Computed values

Crystal & Symmetry & System & Theory & Volume per atom [Å3/atom] \\
\hline
Cr2HfZrN4 & Cmmm & -3% biaxial strain in the (001) plane & PBE & 10.3 \\